First-principles data

At the r2SCAN meta-GGA level, an extra Na atom in PSG with P:Si = 1:8 (charge +1, Fermi level at mid-gap, mean over cells' lowest sites) (remark: not checked against measurements; the glass is a bond-switching model) shows a solution energy with bulk sodium as the reference state of -2.07 eV and an E$_{sol}$ (ref. free Na atom) of -3.15 eV.

According to PBE0-D3(BJ)//ωB97X-D3(BJ), the TaO + O⁻ channel of DEA to gaseous TaO$_{2}$ (remark: not checked against measurements) has a thermochemical threshold at 0 K of 5.43 eV.

At the r2SCAN meta-GGA level, a Ga atom (with a share of the trapped electrons; neighbours O at 1.87, 1.89 and 1.96 Å; nearest metal In at 2.63 Å; 1.69 Å from the defect) at an O vacancy (charge 0; the missing O was bonded to 2 In and 1 Ga; nearest metals Ga at 1.7 Å, In at 1.9 Å, In at 2.7 Å, In at 3.5 Å and In at 3.6 Å) in amorphous InGaZnO$_{4}$ (remark: not checked against measurements; a learned potential made the glass; with the core hole its sign may differ) shows a Ga 1s XPS binding energy shift (initial-state approximation) referenced to the mean of all Ga sites in the defect-free film of -0.03 eV and a defect-induced initial-state shift in the Ga 1s binding energy of the same atom of 0.15 eV.

At the HSE06 ΔSCF on r2SCAN+rVV10 geometries level, an F atom (bonded to Ti; one of 3 alike) of intact adsorbed TiF4 on amorphous Al$_{2}$O$_{3}$ with 7.2 OH groups/nm² (coverage 0.90 per nm²) (remark: its lab check passed, but had no case like this; one small patch, and a learned potential made the glass; the surface is metastable, as it has a lower form; partly dissociated, with a bond stretched by over 18%; a bond of the surface opens) shows a F 1s core ionization energy (relative to the vacuum level of the surface with no adsorbate, calibrated using one experimental peak) of 689.21 eV.